Q: What does GGA-PBEsol give for Au on the Mg site (site 3 of 3) in ZnMg₅O₆ [C2/m] (doped with 6.67% gold)?
A: The unit-cell edge length a is 13.04 Å, the b is 3.033 Å, the lattice constant c is 6.053 Å, the average bond length at the dopant site (6 nearest neighbors) is 2.271 Å and the relative change in volume per atom is 3.160 %.

Task: estimate the GGA-PBE result for rock-salt AgCl [Fm3̄m].
Answer: unit-cell edge length a 5.605 Å, mass per unit volume 5.406 g cm⁻³, mean distance to the closest neighbouring atom 2.802 Å and minimum distance between any two atoms 2.802 Å
In experiments on it, a = 5.547 Å (sodium chloride structure) and the density is 5.56 g/cm³ (single crystal, 293 K).